* amorphous Al2O3 with 7.2 OH per nm², MoO2Cl2 adsorbed on a full inhibitor layer of CF3COOH (bound by CF3COOH + OH* → C2O2F3* + H2O; 3.6 per nm²), 1.11 nm² cell: HSE06-D3(BJ)//r²SCAN+rVV10 (remark: not checked against measurements; one patch of a glass that a learned potential made; the slab has a lower form) molecular adsorption energy (negative if bound) -0.71 eV
* amorphous SiO$_{2}$ film surface with an areal OH density of 4.1/nm², TiI4 adsorbed, 1.45 nm² cell: r²SCAN+rVV10 (remark: not checked against measurements; one patch of a glass that a learned potential made; the slab has a lower form) molecular adsorption energy (negative if bound) -0.78 eV
* clean (111) surface of copper, bis(ethylcyclopentadienyl)ruthenium adsorbed on a full inhibitor layer of 1-hexyne (bound by BuCCH → C6H9* + ½ H2; 6.1 per nm²), 1.48 nm² cell: optB88-vdW//r²SCAN+rVV10 (remark: not checked against measurements) molecular adsorption energy (negative if bound) -0.57 eV
* amorphous HfO$_{2}$ with 6.7 × 10¹⁴ F atoms/cm², (dimethylamino)trimethylsilane adsorbed, 1.19 nm² cell: rev-vdW-DF2//r²SCAN+rVV10 (remark: not checked against measurements; one patch of a glass that a learned potential made; the slab has a lower form) molecular adsorption energy (negative if bound) -1.28 eV
* bare Ru(0001), HfCl4 adsorbed on a full inhibitor layer of C6H6 (bound by C6H6 → C6H6*; 2.5 per nm²), less one molecule per cell,, 1.57 nm² cell: r²SCAN+rVV10 (remark: not checked against measurements; the inhibitors move aside, over an unknown barrier) molecular adsorption energy (negative if bound) -2.80 eV
* TiN(100) (clean surface), H2O adsorbed on a full inhibitor layer of butanethiol (bound by BuSH → C4H9S* + ½ H2; 5.6 per nm²), 1.78 nm² cell: r²SCAN+rVV10 (remark: this method missed its lab check on layers' densities and losses; includes a rearrangement of the surface) molecular adsorption energy (negative if bound) -0.79 eV
* bare W(110), H2O adsorbed on a full inhibitor layer of chlorotrimethylsilane (bound by SiMe3Cl → SiC3H9* + Cl*; 2.0 per nm²), 1.48 nm² cell: RPBE//r²SCAN+rVV10 (remark: r2SCAN+rVV10 missed its lab check on layers' densities and losses; includes a rearrangement of the surface) molecular adsorption energy (negative if bound) 0.09 eV
* amorphous Si$_{3}$N$_{4}$, surface groups: 4.3 NH$_{2}$/nm² + 4.3 NH/nm², HfCl4 adsorbed on a full inhibitor layer of acetylacetone (enol) (bound by Hacac + NH2* → C5H7O2* + NH3; 3.4 per nm²), 1.16 nm² cell: r²SCAN+rVV10 (remark: not checked against measurements; one patch of a glass that a learned potential made; the slab has a lower form) molecular adsorption energy (negative if bound) -1.47 eV
* clean (110) surface of molybdenum, tetrakis(dimethylamido)hafnium adsorbed on a full inhibitor layer of aniline (bound by aniline → C6H6N* + ½ H2; 2.6 per nm²), less one molecule per cell,, 1.54 nm² cell: optB88-vdW//r²SCAN+rVV10 (remark: not checked against measurements) molecular adsorption energy (negative if bound) -1.15 eV